DFT results

Crystal  Theory  Remark  ΔE_seg (reference: same defect in bulk NiAl, negative = segregation favored) [eV]
interstitial F diffusion along the Σ3 (112)[1-10] symmetric tilt boundary of CsCl-type NiAl  PBEsol  not checked against measurements  -0.81